Na2BaMnI6 [No. 146] by r2SCAN+U+rVV10 => electron eff. mass (ab plane) 1.8 mₑ, electron effective mass along the c axis 14 mₑ
Ac3ZnFe2O9 [No. 164] by r2SCAN+U => electric field gradient (EFG) Vzz at zinc nuclei -0.19 ×10²¹ V/m², (Vxx − Vyy)/Vzz at the Zn site 0.00, magnitude of e²qQ/h at the Zn site 0.554 MHz, highest nuclear quadrupole resonance frequency of zinc 0.166 MHz, electric field gradient (EFG) Vzz at iron nuclei 0.25 ×10²¹ V/m², (Vxx − Vyy)/Vzz at the Fe site 0.00
CaHfTeO6 [No. 163] by DFT (r2SCAN) => number of electrons in occupied 2p states per O atom 5.0, occupied O 2p band centre relative to the VBM -1.87 eV
double perovskite strontium yttrium ruthenate by DFT (r2SCAN) => magnetization M 0.0 μB/atom